Calculated properties

r2SCAN+rVV10 predicts that CuTe2Br in bilayer form has a work of adhesion (W_ad) of 0.323 J m⁻², an in-plane interlayer spring constant per unit area (k_∥) of 21.1 GPa/nm and an interlayer gap measured between outermost atom centers of 2.536 angstrom.